{"compound": "La3AlCrS7", "space_group": "#4", "method": "r2SCAN and PBEsol+U", "low-frequency dielectric constant": 19.5}